First-principles data

Calculations on an unsupported (112) nanosheet comprising 8 cationic layers of t-ZrO2 (P42/nmc) (planes indexed using lattice constants 3.6, 3.6, 5.2 Å, after adsorption of 3 H2O on each face of the 37 Å² cell) with one-shot HSE06 on r2SCAN+rVV10 orbitals and geometries (remark: not checked against measurements; the bare film is only metastable; it may have no barrier to the lower form; some molecules are loosely bound and turn easily; sensitive to the arrangement of H; only metastable) yield an IE shift vs. bare film (from bulk E_v, avg. of both faces) of 0.14 eV.

With PBEsol (partly with r2SCAN force constants) + T-matrix and Boltzmann transport, we obtain for a Ca substitutional on Zn in indium gallium zinc oxide (R3m, #160) (BTE-RTA at 300 K, ordered configuration, neutral defect density 1 × 10^20 cm^-3) (remark: the same calculation in r2SCAN missed its lab check; the real, disordered material conducts heat much less well) a phonon mean free path (MFP) at which cumulative κ reaches 50% of the total of 180 nm.

Calculations on a bilayer of α-In2Se3-type Al2Te3 (fourfold side up) on α-In2Se3-type Al2Te3 (fourfold side down) midway between AbBcA BcAaB and AbBcA CaBbC stacking (sites lettered from the bottom, anions in capitals) with r2SCAN+rVV10 (remark: not checked against measurements) yield a ΔE relative to AbBcA BcAaB stacking of 23.05 meV per unit cell and a perpendicular distance between facing atomic planes of neighbouring layers of 3.672 Å.

With RPBE//r2SCAN+rVV10, we obtain for the etch reaction CoF2(s) + 2 HCl(g) → CoCl2(g) + 2 HF(g) of bulk CoF2 (P42/mnm) (remark: only r2SCAN+rVV10 has a lab check's verdict) an energy change of the overall reaction per etched atom of 0.53 eV.

With r2SCAN+rVV10, we obtain for the etch step (*Ge)SiH2F + HF(g) → *GeH + SiH2F2(g) (HF breaking the last Si-Ge back bond) on Ge(111):H (1 H per top Ge) (cell area 1.25 nm²) (remark: its k-points omit Γ, so the gap may be too wide) an E_LUMO − E_vac of the slab (after the step, any gaseous product desorbed) of -3.20 eV.

With r2SCAN with half a core hole, we obtain for an O atom (neighbours Ga at 1.88 Å (which has 4 O), Ga at 2.01 Å (5 O), In at 2.16 Å (5 O), In at 2.45 Å (5 O); 1.63 Å from the defect) at an O vacancy (charge +2; the missing O was bonded to 2 In and 1 Ga; nearest metals In at 2.1 Å, Ga at 2.2 Å, In at 2.5 Å, In at 2.9 Å and In at 3.1 Å) in amorphous In-Ga oxide (In:Ga = 1:2) (remark: such values missed their lab check; a learned potential made the glass; includes a lasting rearrangement of the glass) an O K-edge XAS onset shift vs. the same atom in the defect-free structure of 0.45 eV and an O K-edge absorption centroid shift relative to the same atom without the defect of -0.19 eV.

Calculations on Zn substituting for Si at the coincidence interface of Si-terminated CoSi2(111) with β-Si3N4(0001) (one solute atom per 0.49 nm², matched at 4:1 surface cells, rotated by 0°, Si3N4 strained by -1.2% and -1.2%) with PBEsol (remark: not checked against measurements; an idealized interface, with no sites tried inside the Si3N4; depends on the coverage, as the cell is narrow) yield an E_seg at the most stable segregation site, relative to a substitutional site in bulk CoSi2 (negative if bound) of -0.27 eV.

With r2SCAN+rVV10, we obtain for the band of the antisymmetric N-H stretch of weakly hydrogen-bonded NH2 bonded to Hf and Si (the higher in wavenumber of 2 such; one mode per cell) at the reacting site before the step N-HfCl(NH2)2* + NH3 → N-Hf(NH2)3* + HCl (earlier: HfCl4 binds at N-H and loses Cl as HCl, then NH3 replaces the grafted group's Cl with NH2, releasing HCl (twice)) on β-Si3N4(0001) with 6.0 NH2 and 6.0 NH per nm² (1.5 nm² cell) (remark: such values missed their lab check in r2SCAN+rVV10) a band position (harmonic approximation) of 3597 cm⁻¹ and a vibrational wavenumber in the harmonic approximation with hydrogen exchanged for deuterium of 2653 cm⁻¹.

With r2SCAN-D4/SMD//B3LYP-D4, we obtain for Si–O scission in SiO2 by F⁻(aq) with NH4⁺(aq) (cluster model: Si(OSiH3)3-OSiH3) (3 extra explicit H2O, [preassociated etchant] = 1 M, associative mechanism) (remark: this method missed its lab check) a complexation free energy at 25 °C (reactant complex minus separated reactants) of 37.0 kJ mol⁻¹, a ΔG of TS1 for Si-F bond formation at 25 °C with respect to the separate reactants of 43.9 kJ mol⁻¹, a ΔG of the adduct intermediate with respect to the separate reactants at 25 °C of 29.4 kJ mol⁻¹, a G(TS2) − G(separated reactants) for the Si–O bond-breaking step at 25 °C of 75.1 kJ mol⁻¹ and a free energy of the product complex with respect to the isolated reactants at 25 °C of 37.7 kJ mol⁻¹.

Calculations on Si–Si oxidation by HO2⁻(aq) in silicon modeled as the SiH2(SiH3)-SiH3 cluster (6 more waters included explicitly, 1 mol dm⁻³ etchant, oxidation proceeds stepwise) with LC-ωPBE-D3(BJ)/SMD//B3LYP-D4 (remark: this method missed its lab check) yield a complexation free energy at 25 °C (reactant complex minus separated reactants) of 38.0 kJ mol⁻¹, a ΔG of TS1 for Si-O bond formation at 25 °C with respect to the separate reactants of 42.0 kJ mol⁻¹, a free energy of the intermediate before bond cleavage with respect to the isolated reactants at 25 °C of 32.9 kJ mol⁻¹, a Gibbs free energy of TS2 (Si–O bond formation, Si–Si and O–O bond cleavage) relative to the separated reactants at 25 °C of 87.1 kJ mol⁻¹ and a free energy of the product complex with respect to the isolated reactants at 25 °C of -477.6 kJ mol⁻¹.

With PBEsol, we obtain for HfO2 in the antipolar Pbca structure, dual-substituted on the cation sublattice with 6.25% La and 6.25% V (no applied stress, one SQS realization with cell contents Hf28La2V2O64) (remark: not checked against measurements) a smallest pseudocubic lattice constant of 5.017 Å, an intermediate pseudo-cubic cell parameter of 5.072 Å and a length of the longest pseudocubic cell edge of 5.230 Å.

With r2SCAN, we obtain for a Zn atom (bonded to 4 O; 2.45 Å from the defect) at interstitial H (charge -1; as a hydroxyl; nearest metals Zn at 2.4 Å, Zn at 2.5 Å, Zn at 2.6 Å, Zn at 2.6 Å and Ga at 3.2 Å) in amorphous Ga-Zn oxide (Ga:Zn = 1:2) (remark: not checked against measurements; a learned potential made the glass; metals trap two of the electrons, and in HSE06 such forms are almost never as stable as charge +1; includes a lasting rearrangement of the glass; without the cell's charged background, about 0.2 eV higher per unit of positive charge; with the core hole its sign may differ) an initial-state Zn 1s core-level shift (CLS) from the mean Zn binding energy in the defect-free film of 0.30 eV and a change in the atom's initial-state Zn 1s binding energy on introducing the defect of 0.05 eV.

Calculations on the gas-phase dissociative ionization e⁻ + TeMe(OSiMe3) → Te(OSiMe3) + CH3⁺ + 2 e⁻ with B2GP-PLYP-D3(BJ)//ωB97X-D3(BJ) (remark: not checked against measurements) yield a thermodynamic threshold energy at 0 K of 11.94 eV.

With binary-encounter-Bethe (BEB) theory on Hartree-Fock orbitals with an ωB97M-V threshold, we obtain for gaseous Ti(NMe2)3(OSiH3) (name: tris(dimethylamido)(siloxo)titanium) (remark: not checked against measurements) a total EI cross section (8 eV) of 0.0188 Å², a total EI cross section (10 eV) of 0.878 Å², a total EI cross section (12 eV) of 1.89 Å², a total EI cross section (15 eV) of 4.42 Å², a total EI cross section (20 eV) of 11.0 Å² and a total EI cross section (30 eV) of 21.2 Å².

With r2SCAN ΔSCF on HSE06 geometries, we obtain for a Hf atom (bonded to 1 H at 1.84 Å and 5 O at 1.92 to 2.30 Å; bonded to the added H; 2.0 Å into the amorphous HfO2 from the SiO2/HfO2 interface nearest the channel's lower face) at interstitial H (charge -1; 0.3 Å into the amorphous HfO2 from the SiO2/HfO2 interface nearest the channel's lower face) in a stack of HfO2/SiO2 gate stack on Si(110) (remark: atoms' shifts narrowly missed their lab check; one small model of the interface; a final state kept from drawing electrons into an empty level; the frozen core made Hf's shifts 21% too large in test molecules) a Hf 4f binding energy shift relative to the average inside the defect-free amorphous HfO2 of -1.29 eV.

Calculations on a Ru substitutional on Ti in antiferrodistortive strontium titanate (charge +1, spin 3/2, about C1 symmetry, nucleus: O with 1 Ru at 1.91 Å, 1 Ti at 2.06 Å and 2 Sr at 2.68 Å, 1.91 Å from the atom with the most spin) with r2SCAN on HSE06 geometries (remark: some of the distortion may be the host's own) yield a ¹⁷O NQCC of -4.07 MHz and a site spin magnetisation (Voronoi-cell integration) of 0.169 electrons.

With HSE06-D3(BJ)//r2SCAN+rVV10, we obtain for the reaction Y-O-H* + Zr(NMe2)4 → Y-O-Zr(NMe2)3* + HNMe2 (next cycle's ligand exchange; following O-H* + YCp3 → O-Y(C5H5)2* + CpH and then O-Y(C5H5)2* + H2O → O-Y(C5H5)(OH)* + CpH and then O-Y(C5H5)(OH)* + H2O → O-Y(OH)2* + CpH; the grafted Y is bonded to three O and one OH of the surface) on hydroxylated α-cristobalite SiO2(101) (single silanols, 4.9 OH/nm²) (cell area 1.63 nm²) (remark: r2SCAN+rVV10 missed its lab check on barriers; a barrierless path may exist; a lower path may exist; a surface group had already gained or lost an atom, unlike in the equation; the starting fragment isn't quite the equation's) an E_a (from the adsorbed state) of 0.48 eV, a transition-state energy relative to the separated reactants of -1.41 eV, a reverse barrier from the adsorbed products of 0.90 eV and an effective barrier with desorption included (largest climb from any state to a later one along the reaction path) of 0.90 eV.

With PBEsol on r2SCAN geometries, we obtain for one impact of a neutral 75 eV Ar atom on bare Si(100)-p(2×2) surface with asymmetric dimers (perpendicular incidence, impact site 0.1 Å from the centre of the largest hollow among the top atoms, path missing Si (1.4 Å below the top) by 2.00 Å and Si (2.7 Å below the top) by 0.10 Å, slab temperature 0 K, at the time of peak projectile force) (remark: not checked against measurements; one trajectory, not a mean) a potential energy relative to the slab at rest and the projectile at infinity of 32.82 eV.

Calculations on the reaction Ru(Me-amd)2(CO)2* → Ru(Me-amd)(CO)2* + Me-amd* on Ru(10-15) precovered with 17.7 Si per nm² (1.69 nm² cell, Me-amd: N,N'-dimethylacetamidinate) with harmonic transition-state theory on optB88-vdW//rev-vdW-DF2 (remark: the same calculation in rev-vdW-DF2 missed its lab check on clean surfaces' barriers; the surface itself rearranges; the layer rearranges into a lower form than its reference; the layer is metastable; DFT didn't follow the whole path) yield a log₁₀(k_−1/s⁻¹), reverse step, per site with θ = 1 for each reacting adsorbate, T = 300 °C of -13.9.

With harmonic transition-state theory on RPBE//rev-vdW-DF2, we obtain for Si3H8(a) → SiH3SiH2(a) + SiH3(a) on Si-terminated TaSi2(10-12) with 3.9 adsorbed N(CH3)2 per nm² (supercell area of 1.53 nm²) (remark: an adsorbed state may be short-lived; it may split as it lands; the surface itself rearranges; the layer rearranges into a higher form than its reference, and a lower one may exist; only an estimate, as no saddle converged; the reactant is unbound in this method, so this means little) a log10 of the forward rate constant in s⁻¹ at 200 °C of -13.1, a log10 of the forward rate constant in s⁻¹ at 300 °C of -9.2 and a log10 of the forward rate constant in s⁻¹ at 400 °C of -6.4.

With optB88-vdW//rev-vdW-DF2, we obtain for MoCp(CO)2(NO) adsorbed on Mo(110) precovered with 6.8 O per nm² (supercell area of 1.75 nm²) (remark: the same calculation in rev-vdW-DF2 missed its lab check on clean surfaces; an adsorbed state may be short-lived; it may split as it lands) a change in E_ads with respect to the pristine surface (positive = less strongly bound) of 0.76 eV.

With HSE06 on r2SCAN geometries, we obtain for an O atom (bonded to 3 In and 2 Zn; 3.97 Å from the defect) at two interstitial H from a split H2 (charge 0; as one H on metal and a hydroxyl; the metals nearest to either H are In at 1.8 Å, Zn at 2.3 Å, In at 2.6 Å, In at 2.8 Å and In at 3.2 Å) in amorphous In-Zn-O with In:Zn = 5:1 (remark: such values missed their lab check; a learned potential made the glass) a ¹⁷O quadrupole coupling constant (C_Q) of 1.90 MHz.

With ωB97M-V with measured sublimation enthalpies, we obtain for the reaction Cu(hfac)(cod)(g) + 4 O2(g) + 5/3 NH3(g) → Cu(s) + cod(g) + 5 CO2(g) + 5/6 N2(g) + 6 HF(g) (cod: 1,5-cyclooctadiene, hfac: hexafluoroacetylacetonate) (remark: this method missed its lab check) a reaction enthalpy ΔH at T = 298 K of -18.91 eV.

With r2SCAN on HSE06 geometries, we obtain for Ga on Hf's site next to La on Hf's site in HfZrO4 (Pc) (polar orthorhombic phase, Hf and Zr in alternate (001) planes, charge -1, spin 1/2, about C1 symmetry, nucleus: Zr with 7 O at 2.05 to 2.24 Å, 2.24 Å from the atom with the most spin) (remark: this charge is never the stable one; the isotropic part is numerically unsure by about 3 MHz; the isotropic part lacks core polarization; in a test radical the isotropic part was over 25% off the all-electron value) an isotropic hyperfine parameter a for zirconium-91 of 12.1 MHz.